DFT results

At the r2SCAN level, HfMo2 (space group P63/mmc) shows a density of 11.41 g/cm³, an energy above competing phases of 24 meV/atom, a cohesive energy of 6.02 eV/atom and a states at Fermi level of 0.52 per eV per atom. As measured, HfMo2 (phase not stated) has a density of 11.5 g/cm³ (approximate). According to r2SCAN, Li3Zr3N5 (space group R3m) has a density of 4.82 g/cm³. According to r2SCAN, Th3C4N2 (space group C2/m) has a density of 8.81 g/cm³, an energy above competing phases of 83 meV/atom, a cohesive energy of 7.26 eV/atom and a states at Fermi level of 0.17 per eV per atom. According to PBE, Cs5GdO4 (space group P42/n) has a density of 3.99 g/cm³, an energy above competing phases of 47 meV/atom and a cohesive energy of 3.55 eV/atom. According to r2SCAN, Hf2Os4Ir2B (space group P4/mmm) has a density of 19.26 g/cm³, an energy above competing phases of 86 meV/atom, a cohesive energy of 7.80 eV/atom and a states at Fermi level of 0.62 per eV per atom. At the r2SCAN level, Ca2Ir3Be (space group R-3m) shows a density of 11.02 g/cm³ and a states at Fermi level of 0.75 per eV per atom. According to PBE, BaMg2Au2 (space group I4/mmm) has a density of 7.46 g/cm³, an energy above competing phases of -32 meV/atom, a cohesive energy of 2.83 eV/atom and a states at Fermi level of 0.46 per eV per atom. According to r2SCAN+U, LuVO3 perovskite has a density of 8.31 g/cm³ and an energy above competing phases of -26 meV/atom. According to r2SCAN, Mn2Ni2Zn (space group I4mm) has a density of 7.67 g/cm³, an energy above competing phases of 23 meV/atom, a cohesive energy of 3.68 eV/atom and a states at Fermi level of 0.60 per eV per atom. According to r2SCAN+rVV10, ClF2 (space group P1) has a density of 2.28 g/cm³ and a cohesive energy of 1.65 eV/atom. At the r2SCAN level, Y2Ti2O5S2 (space group I4/mmm) shows a density of 4.24 g/cm³ and an energy above competing phases of -34 meV/atom. At the r2SCAN level, Ti2GeO6 (space group C2) shows a density of 2.22 g/cm³, an energy above competing phases of 147 meV/atom and a cohesive energy of 6.04 eV/atom.